First-principles data

According to LAK on r²SCAN geometries, an O atom (bonded to 1 Ga and 3 Zn; 3.22 Å from the defect) at an O vacancy holding two H (charge +2; as one H on metal and a hydroxyl; the missing O was bonded to 2 In, 1 Ga and 1 Zn; nearest metals In at 2.0 Å, Zn at 2.1 Å, Ga at 2.3 Å, In at 2.8 Å and Zn at 3.2 Å) in InGaZnO4 in the amorphous phase (remark: such values missed their lab check; a learned potential made the glass) has a quadrupole coupling C_Q of ¹⁷O of 4.44 MHz.